Relaxed structures from a DFT study of interstitial O near the interface of amorphous HfO2 on amorphous In2O3

They can include metastable forms and reference structures, such as a clean host or a free molecule. Learned potentials proposed many of the starting structures, and made any amorphous part.

A periodic cell (Hf40In52O159, charge -2), relaxed in r2SCAN:
251
Lattice="11 0 0 0 11 0 0 0 26.2338" pbc="T T T"
O 10.912 9.498 0.049
Hf 5.45 5.495 0.179
Hf 7.71 8.214 0.211
O 9.51 7.119 0.259
O 5.897 9.525 0.272
O 10.927 4.591 0.509
In 9.861 0.236 0.629
O 1.121 0.827 0.573
O 3.81 6.525 0.562
In 1.743 5.704 0.699
O 7.765 0.888 0.813
O 2.713 3.676 0.989
O 2.831 9.656 1.2
In 5.741 0.391 1.398
In 0.774 2.889 1.389
In 4.407 8.325 1.457
O 3.788 1.289 1.61
O 8.712 9.359 1.682
O 6.526 7.421 1.79
O 9.939 1.981 1.893
In 10.704 8.365 1.932
In 7.958 2.872 2.021
O 5.529 4.715 2.023
O 1.456 7.288 2.174
In 2.157 0.167 2.478
O 6.101 2.091 2.643
In 4.194 3.121 2.656
O 1.054 4.788 2.908
O 8.224 4.697 3.11
O 0.217 10.216 3.117
O 5.617 10.182 3.218
O 1.386 1.966 3.297
In 7.441 9.095 3.295
In 6.449 5.961 3.427
O 4.258 7.49 3.437
In 10.16 5.338 3.585
O 9.935 7.44 3.714
In 2.37 6.461 3.83
In 10.307 1.397 3.897
O 8.268 1.948 4.063
O 3.511 4.522 4.178
In 6.357 0.933 4.531
O 2.707 10.553 4.507
O 4.342 1.999 4.625
O 7.097 7.557 4.573
O 10.428 3.421 4.709
In 1.577 3.613 4.662
In 4.257 9.046 4.869
O 7.905 10.373 4.902
In 0.829 9.616 5.086
O 2.25 8.056 5.328
In 8.295 3.597 5.418
O 6.407 5.002 5.391
O 1.272 5.587 5.581
In 8.939 7.516 5.635
O 10.715 0.473 5.699
O 9.246 5.489 5.687
In 4.804 3.704 5.793
In 3.218 0.878 6.112
O 5.133 10.694 6.141
O 6.703 2.388 6.168
O 1.833 2.559 6.443
O 10.37 8.873 6.463
O 4.636 7.91 6.647
In 8.993 10.537 6.632
In 10.751 4.93 7.042
In 2.635 6.712 7.012
In 6.039 6.325 7.11
O 4.192 5.183 7.231
O 7.606 7.886 7.212
O 4.227 2.325 7.443
O 9.639 3.074 7.388
In 0.323 1.57 7.528
O 1.888 10.866 7.537
In 6.018 1.331 7.798
In 5.771 9.3 7.875
O 7.425 10.753 8.049
O 1.582 5.007 8.131
O 10.11 6.469 8.331
O 10.132 0.063 8.384
In 2.959 3.571 8.517
O 7.293 5.12 8.562
O 1.707 7.671 8.59
In 0.341 9.207 8.568
O 4.708 10.913 8.929
In 8.278 7.128 9.096
O 5.932 7.582 9.083
O 1.518 2.114 9.343
In 8.688 3.438 9.301
In 2.664 0.279 9.534
O 6.626 2.357 9.531
In 0.728 6.021 9.74
O 9.555 8.836 9.713
O 10.468 4.287 9.891
In 8.644 10.775 10.001
In 6.017 4.456 10.125
O 4.03 4.116 10.176
O 1.348 9.941 10.383
O 9.311 1.772 10.607
O 6.679 9.963 10.739
In 5.612 0.771 10.759
In 0.366 2.861 11.082
In 5.645 7.962 11.113
O 7.909 7.27 11.178
O 3.528 7.406 11.216
O 3.641 1.005 11.265
O 7.808 4.225 11.257
O 0.424 7.142 11.449
O 1.642 4.765 11.472
O 5.71 5.865 11.678
In 9.662 8.256 11.839
In 1.958 8.592 11.843
In 3.633 5.396 11.94
O 8.963 10.259 12.095
O 6.683 1.188 12.444
In 8.271 2.558 12.403
O 1.089 1.713 12.743
In 7.654 5.815 12.713
O 10.191 3.698 12.807
In 3.15 2.135 12.937
In 0.226 5.522 12.975
O 4.447 3.686 13.068
O 5.766 8.679 13.085
In 7.088 10.261 13.199
O 0.207 9.017 13.294
O 9.473 6.76 13.413
O 3.1 9.047 13.528
In 10.192 10.774 13.694
O 9.266 1.587 14
O 3.948 6.1 14.118
O 7.199 3.434 14.153
O 1.5 4.122 14.201
O 3.701 0.957 14.548
Hf 0.153 2.68 14.507
O 6.649 5.992 14.515
Hf 4.518 8.086 14.675
O 8.815 9.346 14.671
Hf 5.398 4.282 14.774
O 0.79 6.508 14.79
In 2.23 10.437 14.75
O 6.915 0.306 15.117
O 0.512 0.569 15.123
Hf 10.428 7.968 15.209
Hf 2.439 5.529 15.514
Hf 7.946 2.168 15.624
O 9.657 3.583 15.636
O 6.254 8.455 15.634
O 3.593 3.846 15.822
O 1.126 8.957 15.777
O 3.839 9.745 16.075
Hf 4.907 0.617 16.225
O 5.897 2.585 16.229
O 9.164 6.461 16.203
O 3.354 7.223 16.307
O 0.941 2.553 16.427
Hf 7.133 6.82 16.414
Hf 8.025 9.977 16.541
O 9.15 0.726 16.571
O 5.7 5.347 16.675
O 9.854 9.013 16.977
Hf 9.396 4.7 17.288
Hf 0.111 0.901 17.355
O 1.87 5.088 17.397
Hf 2.33 8.598 17.367
O 8.04 3.183 17.484
O 6.296 10.794 17.494
O 3.6 1.125 17.575
Hf 2.612 3.138 17.582
O 7.42 8.335 17.776
Hf 6.26 3.995 17.994
O 0.796 7.447 18.13
O 1.234 10.348 18.084
O 7.678 5.616 18.211
O 4.413 3.454 18.518
O 1.498 1.79 18.639
O 10.667 4.469 18.732
O 8.536 10.247 18.888
O 10.087 1.547 19.014
Hf 10.221 8.659 18.987
O 3.131 8.952 19.207
Hf 6.539 9.721 19.177
Hf 1.213 5.788 19.383
Hf 2.679 0.195 19.526
O 5.766 7.948 19.636
O 2.112 3.877 19.656
O 3.257 6.099 19.757
O 9.122 7.252 19.844
O 4.861 10.804 19.775
O 6.111 4.626 19.974
Hf 0.382 2.767 20.229
Hf 7.151 6.488 20.167
Hf 8.975 0.597 20.454
O 7.226 1.89 20.513
Hf 4.05 3.983 20.459
O 10.56 9.955 20.462
O 0.541 7.539 20.637
O 3.625 1.844 20.691
Hf 3.97 7.66 20.658
O 1.192 0.98 20.816
O 7.114 10.38 21.1
Hf 5.481 0.998 21.235
O 0.275 5.036 21.181
O 9.607 2.515 21.335
O 8.388 5.209 21.287
O 2.56 10.239 21.473
O 5.468 6.549 21.619
Hf 7.473 3.524 21.822
Hf 9.852 6.617 21.847
O 5.354 3.061 21.949
O 7.798 7.654 21.914
Hf 0.94 9.108 21.883
O 3.111 4.72 22.084
O 1.043 2.745 22.282
O 2.772 7.735 22.254
O 9.253 0.202 22.426
Hf 2.409 1.111 22.631
O 10.012 8.586 22.714
O 4.57 0.282 22.8
Hf 8.036 9.612 22.926
Hf 1.204 4.604 23.092
Hf 10.248 1.859 23.297
O 6.535 4.71 23.31
O 0.439 6.51 23.329
O 8.12 2.627 23.444
Hf 6.628 6.738 23.399
Hf 4.459 4.322 23.576
O 6.152 8.755 23.638
O 0.801 0.546 23.656
O 3.165 2.702 23.818
O 8.969 6.358 23.859
O 1.227 8.982 23.937
O 7.037 0.097 23.987
O 10.584 3.794 24.057
O 4.689 6.306 24.209
Hf 2.748 7.258 24.231
Hf 5.11 10.342 24.528
O 2.462 5.194 24.581
Hf 10.474 7.901 24.718
O 8.631 9.036 24.846
O 3.159 0.331 24.854
O 3.638 8.875 25.03
O 9.475 1.274 25.112
Hf 7.478 1.75 25.149
In 9.333 4.895 25.416
O 4.954 3.838 25.511
O 6.908 6.582 25.532
O 5.489 1.177 25.633
Hf 1.874 10.041 25.629
O 1.272 7.342 25.698
In 3.531 2.182 25.845
O 7.834 3.642 26.22

A periodic cell (Hf40In52O159, charge -1, net moment 1 μB), relaxed in r2SCAN:
251
Lattice="11 0 0 0 11 0 0 0 26.2338" pbc="T T T"
O 10.875 9.499 0.029
Hf 7.724 8.133 0.219
Hf 5.588 5.455 0.317
O 9.527 7.178 0.294
O 5.84 9.472 0.278
O 10.982 4.543 0.379
In 1.797 5.674 0.526
O 3.893 6.409 0.545
In 9.824 0.233 0.651
O 1.07 0.812 0.672
O 7.717 0.895 0.774
O 2.714 3.663 0.993
O 2.792 9.644 1.184
In 5.716 0.34 1.41
In 0.759 2.906 1.437
In 4.332 8.264 1.385
O 3.77 1.265 1.611
O 6.504 7.176 1.65
O 8.657 9.363 1.677
O 9.897 1.991 1.907
In 10.717 8.316 1.898
In 7.911 2.854 2.043
O 5.587 4.589 2.105
O 1.484 7.199 2.066
In 2.13 0.145 2.496
O 6.085 2.012 2.671
In 4.179 3.065 2.694
O 0.985 4.717 2.896
O 8.226 4.682 3.111
O 0.198 10.16 3.095
O 1.362 1.943 3.33
In 7.485 9.174 3.338
O 5.617 10.162 3.256
O 4.265 7.476 3.386
In 6.456 5.946 3.456
In 10.143 5.332 3.622
O 10.004 7.447 3.739
In 2.362 6.422 3.765
In 10.282 1.418 3.929
O 8.243 1.956 4.096
O 3.488 4.509 4.169
O 7.14 7.575 4.51
O 2.683 10.542 4.53
In 6.329 0.933 4.583
O 4.322 1.994 4.66
In 1.563 3.598 4.674
O 10.412 3.413 4.788
In 4.244 9.031 4.839
O 7.889 10.405 4.959
In 0.792 9.569 5.05
O 2.242 8.023 5.262
O 6.385 5.015 5.416
In 8.264 3.595 5.454
O 1.25 5.583 5.551
In 8.942 7.52 5.65
O 10.716 0.457 5.706
O 9.21 5.492 5.68
In 4.783 3.706 5.818
In 3.197 0.861 6.149
O 6.677 2.394 6.215
O 5.101 10.689 6.175
O 1.831 2.553 6.456
O 10.366 8.877 6.479
O 4.614 7.911 6.635
In 8.995 10.541 6.672
In 10.739 4.92 7.006
In 2.607 6.716 6.975
O 4.16 5.191 7.23
In 6.008 6.332 7.152
O 7.578 7.889 7.193
O 9.63 3.086 7.432
In 0.317 1.585 7.538
O 4.208 2.328 7.478
O 1.88 10.883 7.612
In 6.004 1.359 7.876
In 5.726 9.323 7.877
O 1.555 5.009 8.118
O 7.406 10.761 8.079
O 10.077 6.449 8.297
O 10.124 0.093 8.404
In 2.956 3.603 8.542
O 7.275 5.139 8.585
O 1.694 7.686 8.562
In 0.379 9.269 8.581
O 4.704 10.937 9.013
In 8.271 7.155 9.083
O 5.934 7.629 9.106
In 8.696 3.482 9.331
O 1.5 2.154 9.361
In 2.662 0.338 9.603
O 6.624 2.37 9.605
In 0.7 6.055 9.699
O 9.566 8.849 9.689
O 10.449 4.353 9.979
In 8.622 10.794 9.997
O 4.041 4.195 10.171
In 6.034 4.47 10.173
O 1.353 9.97 10.435
O 9.329 1.795 10.623
O 6.683 9.995 10.829
In 5.58 0.801 10.869
In 0.352 2.872 11.087
O 7.925 7.293 11.176
O 3.574 7.428 11.236
In 5.686 7.996 11.16
O 3.603 1.143 11.325
O 7.837 4.255 11.282
O 0.465 7.143 11.432
O 1.676 4.723 11.521
O 5.742 5.891 11.722
In 9.694 8.261 11.807
In 1.999 8.592 11.86
In 3.66 5.42 11.954
O 9.042 10.282 12.059
In 8.291 2.584 12.42
O 6.741 1.187 12.495
O 0.967 1.589 12.732
In 7.677 5.847 12.738
O 10.235 3.68 12.861
In 0.228 5.506 12.932
In 3.04 2.262 13.024
O 4.474 3.707 13.099
O 5.854 8.676 13.175
In 7.212 10.257 13.224
O 0.217 9.038 13.269
In 10.496 10.982 13.342
O 9.505 6.788 13.396
O 3.14 9.088 13.526
O 9.288 1.575 14.006
O 7.232 3.52 14.142
O 3.987 6.096 14.132
O 1.613 3.934 14.207
O 3.688 1.021 14.549
Hf 0.136 2.66 14.606
O 6.722 6.044 14.569
O 0.794 6.449 14.716
Hf 4.541 8.106 14.7
O 8.791 9.319 14.682
Hf 5.414 4.342 14.793
In 2.274 10.454 14.807
O 6.937 0.376 15.122
O 0.528 0.559 15.127
Hf 10.465 8.04 15.132
Hf 2.442 5.521 15.503
Hf 7.961 2.239 15.6
O 9.697 3.665 15.634
O 1.219 8.851 15.687
O 6.186 8.438 15.823
O 3.612 3.885 15.907
O 3.893 9.774 16.036
Hf 4.963 0.641 16.146
O 5.926 2.635 16.221
O 9.255 6.555 16.254
O 3.364 7.196 16.296
Hf 7.171 6.863 16.444
Hf 8.121 10.108 16.491
O 9.165 0.873 16.582
O 0.899 2.465 16.596
O 5.72 5.381 16.699
O 10.092 9.433 16.935
Hf 9.412 4.762 17.283
O 1.746 5.09 17.345
Hf 0.112 0.77 17.411
Hf 2.295 8.523 17.36
O 6.274 10.738 17.441
O 3.686 1.239 17.529
O 8.054 3.254 17.46
Hf 2.584 3.152 17.632
O 7.869 8.396 17.724
O 1.567 10.421 17.846
Hf 6.259 4.014 17.998
O 0.675 7.507 18.103
O 7.673 5.636 18.241
O 4.413 3.481 18.54
O 10.622 4.473 18.779
Hf 9.962 8.643 18.847
O 8.478 10.402 18.822
O 1.535 1.684 18.937
O 10.106 1.574 19.035
O 3.339 9.04 19.05
Hf 6.58 9.677 19.099
Hf 3.006 0.157 19.284
Hf 1.204 5.866 19.371
O 5.874 7.831 19.362
O 2.145 3.93 19.608
O 3.134 6.32 19.571
O 5.016 10.792 19.84
O 9.026 7.241 19.905
Hf 0.272 2.939 20.126
O 6.149 4.475 20.079
Hf 7.145 6.402 20.232
O 10.498 9.966 20.258
Hf 8.947 0.608 20.436
Hf 4.096 3.681 20.517
Hf 4.031 7.718 20.497
O 7.217 1.809 20.606
O 0.46 7.496 20.605
O 3.707 1.721 20.745
O 7.127 10.198 21.05
O 2.238 10.577 21.042
O 0.301 4.955 21.164
O 8.463 5.128 21.287
O 9.648 2.462 21.354
Hf 5.605 0.788 21.52
O 5.463 6.668 21.5
Hf 7.471 3.49 21.842
Hf 9.911 6.579 21.832
Hf 0.873 9.211 21.757
O 1.233 2.57 21.942
O 3.214 4.729 21.987
O 7.799 7.554 22.016
O 2.796 8.053 22.049
O 5.386 2.864 22.147
O 9.043 0.192 22.413
O 0.482 0.2 22.45
O 9.998 8.561 22.662
O 4.246 10.948 22.729
Hf 2.392 1.01 22.761
Hf 7.991 9.544 22.887
Hf 1.316 4.449 22.997
O 6.468 4.781 23.195
O 0.667 6.496 23.188
Hf 10.227 1.685 23.299
Hf 6.448 6.797 23.384
O 8.209 2.772 23.533
O 6.724 0.308 23.571
Hf 4.441 4.349 23.609
O 6.117 8.817 23.626
O 3.038 2.758 23.81
O 10.748 3.619 23.94
O 9.253 6.28 23.919
O 1.193 9.084 23.854
O 4.545 6.398 23.978
Hf 2.627 7.304 23.998
O 0.905 0.875 24.321
O 2.477 5.202 24.515
Hf 5.018 10.316 24.542
Hf 10.472 7.885 24.683
O 8.557 9.006 24.811
O 3.184 0.358 24.905
O 9.318 1.059 25.03
O 3.544 8.86 24.971
Hf 7.413 1.749 25.105
In 9.411 4.675 25.263
O 6.884 6.56 25.418
O 4.987 3.861 25.513
O 5.478 1.133 25.627
O 1.274 7.372 25.606
Hf 1.812 10.061 25.626
In 3.524 2.215 25.862
O 7.831 3.599 26.194

A periodic cell (Hf40In52O159, charge -1, net moment 1 μB), relaxed in r2SCAN:
251
Lattice="11 0 0 0 11 0 0 0 26.2338" pbc="T T T"
O 10.897 9.497 0.028
Hf 7.727 8.165 0.2
Hf 5.575 5.481 0.312
O 9.537 7.153 0.268
O 5.872 9.48 0.268
O 10.986 4.603 0.435
In 9.863 0.254 0.601
O 1.093 0.827 0.578
In 1.813 5.717 0.581
O 3.898 6.46 0.57
O 7.751 0.876 0.755
O 2.729 3.68 1.009
O 2.826 9.654 1.152
In 5.745 0.349 1.392
In 0.774 2.924 1.418
In 4.381 8.295 1.442
O 3.793 1.268 1.607
O 6.515 7.234 1.682
O 8.682 9.341 1.674
O 9.926 1.993 1.882
In 10.713 8.332 1.909
In 7.941 2.856 2.038
O 5.587 4.619 2.103
O 1.484 7.242 2.112
In 2.137 0.148 2.456
O 6.106 2.024 2.646
In 4.194 3.077 2.694
O 1.023 4.748 2.911
O 8.243 4.686 3.111
O 0.212 10.187 3.092
O 5.632 10.148 3.218
O 1.385 1.949 3.297
In 7.489 9.137 3.324
O 4.269 7.476 3.419
In 6.478 5.942 3.46
In 10.162 5.336 3.618
O 9.986 7.449 3.734
In 2.368 6.432 3.797
In 10.306 1.398 3.898
O 8.265 1.942 4.072
O 3.505 4.506 4.185
O 7.136 7.566 4.536
O 2.701 10.544 4.5
In 6.352 0.924 4.555
O 4.352 1.989 4.644
O 10.426 3.402 4.743
In 1.571 3.599 4.671
In 4.252 9.031 4.859
O 7.9 10.386 4.941
In 0.817 9.589 5.06
O 2.251 8.034 5.294
In 8.303 3.579 5.447
O 6.412 5.001 5.419
O 1.264 5.58 5.573
O 10.723 0.46 5.694
O 9.242 5.484 5.69
In 8.952 7.513 5.654
In 4.803 3.701 5.813
In 3.215 0.861 6.123
O 6.705 2.378 6.19
O 5.123 10.678 6.152
O 1.844 2.546 6.444
O 10.377 8.874 6.473
O 4.63 7.9 6.647
In 9.005 10.54 6.656
In 10.755 4.931 7.043
In 2.627 6.707 6.997
In 6.029 6.32 7.144
O 4.186 5.178 7.243
O 7.593 7.88 7.206
O 9.641 3.081 7.407
In 0.333 1.575 7.529
O 4.225 2.32 7.46
O 1.894 10.867 7.567
In 6.021 1.342 7.837
In 5.754 9.302 7.875
O 1.582 5.004 8.134
O 7.425 10.751 8.079
O 10.099 6.463 8.331
O 10.142 0.079 8.392
In 2.972 3.583 8.54
O 7.289 5.132 8.585
O 1.709 7.671 8.581
In 0.366 9.228 8.573
O 4.721 10.92 8.968
In 8.275 7.145 9.102
O 5.944 7.61 9.115
In 8.699 3.471 9.314
O 1.521 2.128 9.354
In 2.671 0.299 9.558
O 6.628 2.369 9.568
In 0.731 6.036 9.736
O 9.558 8.846 9.698
O 10.476 4.312 9.927
In 8.651 10.797 9.996
O 4.043 4.149 10.194
In 6.031 4.47 10.164
O 1.363 9.946 10.401
O 9.319 1.799 10.608
In 5.603 0.795 10.803
O 6.672 9.976 10.834
In 0.361 2.86 11.09
O 7.919 7.286 11.196
O 3.556 7.416 11.245
In 5.666 7.975 11.164
O 3.629 1.054 11.292
O 7.834 4.257 11.27
O 1.661 4.762 11.498
O 0.447 7.157 11.452
O 5.73 5.873 11.734
In 9.68 8.273 11.82
In 1.986 8.604 11.86
In 3.647 5.41 11.966
O 9.019 10.292 12.056
In 8.28 2.583 12.402
O 6.706 1.208 12.468
In 7.674 5.834 12.748
O 1.041 1.685 12.762
O 10.21 3.709 12.836
In 3.102 2.178 12.966
In 0.241 5.524 12.967
O 4.431 3.703 13.112
O 5.812 8.659 13.179
In 7.13 10.264 13.171
O 0.209 9.033 13.305
O 9.495 6.79 13.421
O 3.12 9.064 13.545
In 10.244 10.837 13.634
O 9.269 1.618 14.002
O 7.199 3.497 14.145
O 1.538 4.083 14.229
O 3.99 6.11 14.175
Hf 0.155 2.692 14.541
O 3.668 1.006 14.575
O 6.721 6.022 14.586
O 8.771 9.399 14.606
Hf 4.526 8.123 14.739
Hf 5.388 4.332 14.802
O 0.793 6.495 14.77
In 2.246 10.443 14.795
O 6.895 0.366 15.12
O 0.515 0.573 15.147
Hf 10.454 8.006 15.142
Hf 2.442 5.543 15.539
Hf 7.943 2.232 15.605
O 9.684 3.639 15.645
O 1.195 8.881 15.74
O 6.239 8.457 15.808
O 3.592 3.88 15.9
O 3.879 9.778 16.059
Hf 4.926 0.643 16.19
O 5.897 2.628 16.237
O 9.216 6.531 16.275
O 3.345 7.237 16.348
O 9.152 0.812 16.537
O 0.94 2.523 16.512
Hf 7.146 6.829 16.454
Hf 8.052 10.076 16.477
O 5.686 5.371 16.711
O 9.977 9.269 16.824
Hf 9.402 4.731 17.299
Hf 0.133 0.873 17.365
O 1.784 5.103 17.396
Hf 2.246 8.552 17.415
O 8.03 3.233 17.466
O 6.261 10.744 17.468
O 3.674 1.177 17.615
Hf 2.573 3.178 17.653
O 7.791 8.366 17.799
O 1.46 10.44 17.916
Hf 6.237 3.996 18.009
O 7.644 5.615 18.239
O 0.661 7.506 18.176
O 4.396 3.46 18.567
O 1.519 1.764 18.817
O 10.63 4.49 18.784
Hf 9.847 8.566 18.761
O 8.506 10.393 18.798
O 9.982 1.716 18.882
Hf 6.573 9.716 19.142
O 3.186 9.061 19.198
Hf 2.902 0.187 19.38
Hf 1.208 5.834 19.425
O 5.841 7.882 19.418
O 3.175 6.262 19.607
O 2.127 3.916 19.685
O 9.127 7.082 19.874
O 4.956 10.786 19.875
O 6.142 4.485 20.075
Hf 0.242 2.929 20.202
Hf 7.16 6.409 20.206
O 10.391 9.645 20.305
Hf 9.034 0.604 20.42
Hf 4.078 3.706 20.545
Hf 4.042 7.676 20.536
O 0.049 0.938 20.598
O 7.221 1.789 20.582
O 3.621 1.733 20.788
O 0.612 7.351 20.759
O 7.156 10.24 21.068
O 0.268 4.915 21.239
O 2.059 10.654 21.249
O 9.466 2.675 21.375
O 8.379 5.189 21.354
Hf 5.629 0.802 21.508
O 5.505 6.64 21.535
Hf 0.857 9.083 21.742
Hf 7.484 3.477 21.82
Hf 9.906 6.534 21.862
O 3.2 4.735 22.035
O 7.824 7.633 21.955
O 1.128 2.57 22.099
O 5.37 2.86 22.128
O 2.839 8.024 22.099
O 9.249 0.161 22.412
O 10.034 8.524 22.691
O 4.298 10.95 22.742
Hf 2.471 1.06 22.832
Hf 8.05 9.566 22.884
Hf 1.31 4.465 23.082
Hf 10.225 1.813 23.241
O 6.473 4.753 23.25
O 0.601 6.446 23.319
Hf 6.569 6.765 23.377
O 8.187 2.78 23.544
O 6.801 0.302 23.563
Hf 4.469 4.385 23.637
O 6.192 8.8 23.67
O 0.79 0.585 23.758
O 1.2 9.023 23.835
O 3.04 2.799 23.862
O 9.133 6.297 23.896
O 4.626 6.41 24.033
Hf 2.684 7.304 24.043
O 10.736 3.665 24.053
Hf 5.061 10.302 24.527
O 2.517 5.233 24.563
Hf 10.498 7.871 24.698
O 8.611 9.038 24.817
O 3.129 0.392 24.867
O 3.582 8.889 24.95
O 9.39 1.156 25.022
Hf 7.449 1.757 25.103
In 9.389 4.763 25.341
O 4.989 3.866 25.543
O 6.916 6.558 25.455
O 5.487 1.122 25.599
O 1.332 7.428 25.648
Hf 1.826 10.025 25.594
In 3.544 2.215 25.888
O 7.839 3.607 26.215

A periodic cell (Hf40In52O159, charge -1, net moment 1 μB), relaxed in r2SCAN:
251
Lattice="11 0 0 0 11 0 0 0 26.2338" pbc="T T T"
O 10.908 9.491 0.01
Hf 7.752 8.143 0.221
Hf 5.541 5.473 0.25
O 9.558 7.093 0.265
O 5.907 9.486 0.271
O 0.023 4.57 0.397
O 1.133 0.829 0.569
In 1.815 5.699 0.597
O 3.878 6.475 0.551
In 9.916 0.246 0.66
O 7.799 0.863 0.844
O 2.75 3.666 1.003
O 2.837 9.652 1.136
In 5.758 0.357 1.412
In 0.798 2.913 1.413
In 4.391 8.296 1.434
O 3.803 1.261 1.614
O 6.503 7.265 1.692
O 8.713 9.301 1.689
O 9.955 2.008 1.912
In 10.739 8.316 1.893
In 7.958 2.865 2.045
O 5.577 4.636 2.061
O 1.504 7.239 2.116
In 2.155 0.143 2.451
O 6.113 2.044 2.665
In 4.202 3.083 2.677
O 1.02 4.744 2.901
O 8.248 4.693 3.119
O 0.217 10.189 3.056
O 5.626 10.155 3.23
O 1.399 1.945 3.307
In 7.477 9.137 3.317
In 6.463 5.943 3.438
O 4.273 7.481 3.424
In 10.169 5.343 3.633
In 2.378 6.432 3.801
O 10.042 7.46 3.762
In 10.318 1.429 3.92
O 8.272 1.955 4.093
O 3.512 4.509 4.174
O 7.156 7.553 4.522
O 2.682 10.541 4.508
In 6.347 0.934 4.565
O 4.34 1.986 4.648
In 1.586 3.6 4.664
O 10.439 3.422 4.778
In 4.237 9.037 4.862
O 7.881 10.39 4.938
In 0.787 9.566 5.022
O 2.238 8.036 5.293
In 8.28 3.595 5.447
O 6.397 5.004 5.407
O 1.271 5.578 5.568
O 10.722 0.453 5.692
O 9.226 5.488 5.691
In 8.951 7.516 5.66
In 4.796 3.697 5.811
In 3.196 0.86 6.128
O 6.693 2.381 6.208
O 5.099 10.678 6.173
O 1.833 2.554 6.452
O 10.366 8.887 6.474
O 4.612 7.902 6.65
In 8.988 10.548 6.65
In 10.747 4.919 7.022
In 2.613 6.719 6.998
In 6.014 6.325 7.133
O 4.169 5.181 7.233
O 7.573 7.884 7.199
O 9.628 3.08 7.418
In 0.317 1.579 7.527
O 4.209 2.321 7.466
O 1.877 10.886 7.603
In 5.999 1.347 7.86
In 5.725 9.31 7.887
O 1.56 5.018 8.136
O 7.401 10.752 8.073
O 10.08 6.469 8.295
O 10.114 0.092 8.391
In 2.954 3.596 8.526
O 7.27 5.134 8.579
O 1.694 7.693 8.582
In 0.361 9.261 8.57
O 4.696 10.932 9.006
In 8.262 7.15 9.088
O 5.926 7.617 9.117
In 8.674 3.47 9.312
O 1.493 2.154 9.359
In 2.648 0.331 9.59
O 6.61 2.366 9.591
In 0.692 6.063 9.713
O 9.552 8.85 9.691
O 10.428 4.354 9.939
In 8.612 10.793 9.986
O 4.022 4.178 10.175
In 6.012 4.477 10.158
O 1.33 9.977 10.434
O 9.311 1.797 10.618
O 6.668 9.983 10.831
In 5.57 0.79 10.851
In 0.331 2.893 11.07
O 7.907 7.291 11.181
In 5.665 7.99 11.171
O 3.591 1.104 11.329
O 7.813 4.254 11.269
O 3.55 7.431 11.254
O 0.442 7.16 11.446
O 1.642 4.747 11.503
O 5.716 5.881 11.728
In 9.669 8.273 11.811
In 3.63 5.418 11.948
In 1.976 8.606 11.864
O 9.017 10.294 12.051
In 8.254 2.584 12.406
O 6.707 1.186 12.49
O 0.946 1.618 12.725
In 7.666 5.837 12.729
O 10.197 3.704 12.837
In 3.03 2.221 13.014
In 0.218 5.523 12.952
O 4.41 3.712 13.1
O 5.796 8.684 13.186
In 7.175 10.256 13.225
In 10.468 0.011 13.322
O 0.19 9.068 13.283
O 9.483 6.796 13.399
O 3.094 9.086 13.555
O 9.25 1.591 13.997
O 7.172 3.51 14.134
O 1.55 4.002 14.206
O 3.966 6.112 14.169
O 3.63 1.02 14.587
Hf 0.096 2.697 14.58
O 6.71 6.038 14.558
O 0.772 6.487 14.737
Hf 4.499 8.122 14.728
O 8.704 9.315 14.655
Hf 5.364 4.35 14.783
In 2.217 10.448 14.827
O 6.876 0.38 15.133
O 0.483 0.58 15.122
Hf 10.411 8.059 15.12
Hf 2.408 5.546 15.531
Hf 7.91 2.238 15.592
O 9.648 3.683 15.618
O 1.163 8.867 15.732
O 6.162 8.45 15.836
O 3.564 3.886 15.896
O 3.832 9.778 16.088
Hf 4.881 0.654 16.21
O 5.872 2.633 16.228
O 9.233 6.567 16.255
O 3.312 7.225 16.345
Hf 7.15 6.853 16.415
O 0.855 2.522 16.55
Hf 8.039 10.101 16.478
O 9.112 0.859 16.571
O 5.674 5.401 16.677
O 9.989 9.363 16.863
Hf 9.398 4.765 17.287
Hf 0.065 0.836 17.378
O 8.025 3.26 17.448
O 1.746 5.114 17.389
Hf 2.23 8.558 17.403
O 6.219 10.73 17.452
O 3.587 1.182 17.606
Hf 2.545 3.157 17.638
O 7.784 8.379 17.791
O 1.443 10.438 17.895
Hf 6.223 4.026 17.967
O 7.658 5.646 18.186
O 0.643 7.508 18.171
O 4.379 3.46 18.523
O 1.456 1.759 18.84
O 10.607 4.463 18.797
Hf 9.842 8.618 18.775
O 8.426 10.421 18.79
O 10.069 1.55 19.047
Hf 6.531 9.722 19.138
O 3.055 8.985 19.271
Hf 2.791 0.171 19.411
Hf 1.19 5.857 19.423
O 5.817 7.895 19.466
O 2.081 3.919 19.636
O 3.233 6.124 19.697
O 4.871 10.787 19.748
O 9.145 7.092 19.843
O 6.099 4.605 19.963
Hf 0.235 2.925 20.159
Hf 7.166 6.432 20.179
O 10.308 9.8 20.29
Hf 8.923 0.592 20.441
O 7.199 1.89 20.517
Hf 4.033 3.957 20.459
Hf 4.019 7.64 20.605
O 3.56 1.794 20.72
O 0.604 7.452 20.742
O 1.271 0.162 20.894
O 7.101 10.364 21.077
Hf 5.47 1.009 21.216
O 0.267 4.948 21.192
O 9.579 2.487 21.346
O 8.395 5.155 21.307
O 5.507 6.574 21.559
Hf 0.886 9.204 21.735
Hf 9.902 6.572 21.85
O 2.802 10.225 21.761
O 5.318 3.06 21.935
Hf 7.455 3.505 21.853
O 7.832 7.624 21.912
O 1.087 2.561 22.058
O 3.12 4.743 22.059
O 2.833 7.767 22.165
O 9.308 0.135 22.391
Hf 2.502 1.078 22.749
O 10.059 8.546 22.669
O 4.714 0.421 22.887
Hf 8.058 9.569 22.912
Hf 1.269 4.474 23.081
Hf 10.256 1.776 23.299
O 6.516 4.713 23.291
O 0.514 6.398 23.346
Hf 6.626 6.745 23.387
O 8.11 2.59 23.46
Hf 4.456 4.364 23.603
O 6.137 8.76 23.563
O 0.843 0.566 23.749
O 3.042 2.784 23.846
O 9.05 6.294 23.849
O 1.211 8.98 23.831
O 10.649 3.68 24
O 7.116 0.025 24.055
O 4.676 6.347 24.106
Hf 2.73 7.27 24.113
Hf 5.151 10.305 24.549
O 2.497 5.205 24.564
Hf 10.516 7.855 24.676
O 3.18 0.351 24.81
O 8.622 8.907 24.792
O 3.626 8.882 24.948
O 9.496 1.233 25.114
Hf 7.499 1.706 25.175
In 9.389 4.824 25.373
O 4.97 3.851 25.509
O 6.93 6.552 25.472
Hf 1.856 10.026 25.554
O 5.509 1.162 25.654
O 1.327 7.402 25.661
In 3.555 2.182 25.864
O 7.867 3.626 26.225
